[optB88-vdW//rev-vdW-DF2] the reaction SiH3Cl* → SiH2Cl* + H* on Si-terminated NiSi2(111) precovered with 5.2 CH2CHCH2 per nm², 1.15 nm² cell (remark: the same calculation in rev-vdW-DF2 missed its lab check on clean surfaces' barriers; the surface itself rearranges; the layer has a lower arrangement that the search missed; the layer rearranges into a higher form than its reference, and a lower one may exist; the search may have missed a lower arrangement of the layer): activation barrier from the adsorbed reactant = 1.60 eV, reverse activation barrier from the separately adsorbed products = 2.19 eV
[HSE06 on r²SCAN+rVV10 geometries] a bilayer of GaSe-type Ga2SSe (S-Ga-Ga-Se from the bottom) on GaS in AbbA CbbC stacking, sites lettered from the bottom, anions in capitals, strained to a common lattice (remark: not checked against measurements): calculated band gap = 2.78 eV
[HSE06] rhombohedral YOF (R3̄m), silver replacing yttrium (Ag(Y)) (remark: this charge state isn't settled): distance from the Ag atom to its nearest neighbour, O (charge +3) = 1.95 Å, displacement of the Ag atom from the lattice site (charge +3) = 0.92 Å
[PBEsol ΔSCF on r²SCAN+rVV10 geometries] bare β-Si3N4(10-10), C atom (bonded to 3 H, and to Si of the surface) of intact adsorbed GaMe3, coverage 0.76 per nm² (remark: not checked against measurements; partly dissociated, with a bond stretched by over 18%; at best metastable, as a reacted form is lower; less sure, as electrons probably drifted into a level that the hole pulls down): core-level C 1s binding-energy shift (relative to C bonded to 3 H and Ga in gaseous GaMe3) = 1.86 eV
[r²SCAN+rVV10] amorphous SiO₂ with 4.1 OH/nm², band of the bend of OH bonded to Si (mixed with the motion of the slab's own bonds; the 3rd highest in wavenumber of 3 such; one mode per cell) at the reacting site before the step O-H* + SiMe3(OEt) → O-SiMe2(OEt)* + CH4, 1.5 nm² cell (remark: not checked against measurements; one small patch, and a learned potential made the glass; less sure, as it couples to atoms that were held): infrared intensity (per cell, field normal to the surface) = 14 km/mol
[RPBE on r²SCAN geometries] MoP (P6̄m2), La in solid solution, rich limits set by the pure elements or spontaneous vacancies, ignoring other compounds (remark: the same calculation in r2SCAN missed its lab check; this route is in doubt): equilibrium activation energy of diffusion by Mo vacancies, from its most stable site (Mo-rich) = 5.38 eV, equilibrium activation energy of diffusion by Mo vacancies, from its most stable site (P-rich) = 4.12 eV
[rev-vdW-DF2] adsorbed Mo(CH₃NCH₂) on the Si-terminated (110) surface of Mo₃Si at a preadsorbed Si coverage of 17.7 atoms nm⁻², 1.35 nm² cell (remark: this method missed its lab check on clean surfaces; the surface itself rearranges; the search may have missed a lower arrangement of the layer): formation energy (against Mo(s), CH4(g), NH3(g) and H2(g)) = 1.51 eV, change in adsorption energy from the clean surface (positive if weaker) = -0.65 eV
[B2GP-PLYP-D3(BJ)//ωB97X-D3(BJ)] gas-phase dissociative ionization e⁻ + La(SiMe3)Cl2 → LaCl2 + SiMe3⁺ + 2 e⁻ (remark: not checked against measurements): thermochemical threshold energy at 0 K = 8.53 eV
[HSE06 ΔSCF on r²SCAN+rVV10 geometries] fully H-terminated diamond(111), one H per top-layer C, surface C atom (bonded to 3 C, and to Hf of the adsorbate; 0.1 Å above the adsorbate-free surface's top heavy atom) beside the adsorbed product of the step C-H* + Hf(NMe2)4 → C-Hf(NMe2)3* + HNMe2, coverage 1.14 per nm² (remark: its lab check passed, but had no case like this; the product may have lower forms): core-level C 1s binding energy (from the vacuum level of the adsorbate-free surface, calibrated to one measured line) = 287.00 eV, core-level C 1s binding-energy shift (relative to the substrate's own line) = -1.22 eV
[PBEsol ΔSCF on r²SCAN geometries] 4H-SiC (P6₃mc), beryllium–oxygen complex (Be(Si)–O(C)), 4H polytype, charge 0, on the C site with 4 Si at 1.88 to 1.90 Å and the Si site with 4 C at 1.88 to 1.89 Å, atom: Si with 3 C at 1.85 to 1.86 Å and 1 O at 1.86 Å, 1.9 Å from the defect (remark: such values missed their lab check; the frozen core may make Si's shifts 10 to 20% too large): core-level Si 2p binding-energy shift (relative to the same site in the perfect crystal) = 1.05 eV, core-level Si 2p binding-energy shift (relative to the mean over Si's sites in the perfect crystal) = 1.02 eV
[harmonic transition-state theory on rev-vdW-DF2] the reaction HCl* → Cl* + H* on Ni/Si-terminated NiSi(111) precovered with 6.9 Cl per nm², 1.16 nm² cell (remark: this method missed its lab check on clean surfaces' barriers): log10 of the forward rate constant in s⁻¹ (200 °C) = 6.3, log10 of the forward rate constant in s⁻¹ (300 °C) = 7.3, log10 of the forward rate constant in s⁻¹ (400 °C) = 8.0, log10 of the reaction probability per collision from the gas (300 °C, if the layer doesn't block it) = -4.8
[HSE06] A-type La₂O₃, yttrium–vacancy complex (Y(La)–V(O)), in its lowest form at each charge (remark: not checked against measurements): transition level above valence band (+1/0) = 4.16 eV, pressure coefficient of the transition level's height above the valence band (+1/0) = 15 meV/GPa, pressure coefficient of the transition level's depth below the conduction band (+1/0) = -10 meV/GPa